Computed values

[DD-PBE0 on HSE06 geometries] monoclinic HfO2 in P21/c, Lu on Hf's site next to Nb on Hf's site, charge +1, spin 1/2, about C1 symmetry, nucleus: O with 2 Hf at 2.14 to 2.16 Å and 1 Lu at 2.33 Å, with the most spin: isotropic part of the ¹⁷O hyperfine tensor = -41.5 MHz, anisotropic ¹⁷O hyperfine coupling constant b (A∥ = a + 2b) = -117 MHz, C_Q(¹⁷O) = -14.0 MHz, ∫(ρ↑ − ρ↓) dV over the atom's Voronoi cell = 0.784 electrons
[r2SCAN meta-GGA] P_In point defect close to the Al2O3/InP(001) interface, In-terminated on the InP side, 0.4 Å into the InP from interface 1, the upper cation-terminated (001) face of InP against Al2O3, at a site bonded to 3 O + 2 P (remark: one site in one model; one charge is only metastable; the same calculation in HSE06 missed its lab check): -1/-2 trap level above the InP valence band edge = 1.25 eV
[RPBE//rev-vdW-DF2] CH3CH(CH2)CH3 adsorbed on Al-terminated θ-CuAl2(001) precovered with 2.7 (Cp) per nm², 1.83 nm² cell (remark: the same calculation in rev-vdW-DF2 missed its lab check on clean surfaces; the layer rearranges into a higher form than its reference, and a lower one may exist; the clean surface's cell may differ in width): coverage-induced change in adsorption energy from the clean surface (positive if weaker) = 1.36 eV
[HISS + one-dimensional multiphonon theory with HSE06 coupling] 4H-SiC in P6_3mc, hexagonal, Mg–H defect pair (Mg_Si–H_i), on the quasi-cubic site of Si, net spin 1 μB at charge 0 and 0 μB at charge -1 (remark: from an extrapolated curve; near or past the s-wave limit, so it only shows fast capture; such values missed their lab check badly, and real capture can be far faster): direct multiphonon-emission cross section for valence-band hole capture at 300 K, q = -1 = 4.2e-14 cm²
[r2SCAN+rVV10] SiF4 adsorbed on bare Al(111), coverage 0.91 per nm², intact: ΔWF on adsorption = -0.04 eV
[DFT-LDA] (Ba, Hf) co-substituted perovskite SrTiO3 (4 Ba on Sr sites and 4 Hf on Ti sites per 8 formula units), one quasi-random cell, stress-free, space group Cc, pseudocubic axes a ≤ b ≤ c, single domain at 0 K and fixed strain (remark: the same calculation in r2SCAN+rVV10 missed its lab check; the cell is polar, so this may be a frozen ferroelectric's response; omits the quantum motion that keeps real SrTiO3 non-polar): mean static relative permittivity = 53.7, ε_a(0) = 62.3, static dielectric constant along b = 49.4, static permittivity ε_c = 49.4
[r2SCAN ΔSCF on r2SCAN+rVV10 geometries] (2×1)-reconstructed Ge(100) surface with each dimer atom capped by one Cl, surface Ge atom (bonded to 3 Ge, and to N of the adsorbate; 1.8 Å below the adsorbate-free surface's top heavy atom) beside reacted Hf(NMe2)4 (turned into C8H24ClHfN4 (with Cl from the slab, on Ge)), coverage 0.78 per nm² (remark: its lab check passed, but had no case like this; a 3p hole stands in for the 3d one; other products may be lower): initial-state contribution to the substrate-referenced germanium 3d5/2 binding-energy shift = 0.28 eV
[HSE06 hybrid DFT] wurtzite ZnO in P6_3mc, hexagonal, Li–Li defect pair (Li_Zn–Li_Zn), charge -1, spin 1/2, about C1 symmetry, nucleus: Zn with 4 O at 1.94 to 1.99 Å, 1.99 Å from the atom with the most spin: zinc-67 nuclear quadrupole coupling constant (NQCC) = 11.6 MHz, asymmetry parameter η = 0.18, ∫(ρ↑ − ρ↓) dV over the atom's Voronoi cell = 0.007 electrons, spin-up minus spin-down s occupation in the atom's PAW sphere = -0.005 electrons, p-projected spin magnetization within the atom's PAW sphere = -0.007 electrons, atomic d spin population ρ_d (PAW sphere) = 0.019 electrons